At the DFT (PBEsol) level, Ag3PtSn4 (P2/m) shows a mean distance from the Ag site to its 8 nearest neighbours of 2.831 Å.